melt-quenched amorphous InGaZnO4 (quench rate 3 K/ps), Zn atom (bonded to 4 O; 2.85 Å from the defect) at interstitial H (charge +1; as a hydroxyl; nearest metals Zn at 2.5 Å, Zn at 2.6 Å, In at 2.7 Å, Zn at 2.9 Å and Zn at 3.0 Å); DFT (r2SCAN) (remark: such values missed their lab check; a learned potential made the glass); electric quadrupole interaction constant C_Q(⁶⁷Zn) 27.6 MHz; EFG asymmetry parameter η 0.43